Calculations on N in an interstitial position (Nᵢ) in ZnO (zinc oxide) (charge +3, atom: O with 1 N at 1.28 Å and 1 Zn at 2.16 Å, 1.3 Å from the defect) with DFT (r2SCAN) (remark: metastable, as the same atoms form a lower defect) yield a ground-state q_Bader(O) of -0.70 e.

With r2SCAN on r2SCAN+rVV10 geometries, we obtain for an O atom (bonded to C and Ni; one of 2 alike) of gaseous bis(1-dimethylamino-2-methyl-2-propoxo)nickel (Ni(dmamp)2) (free molecule) a Bader atomic charge q(O) in the electronic ground state of -1.13 e and a net Bader charge of the core-ionized oxygen atom, core-hole charge included of -0.69 e.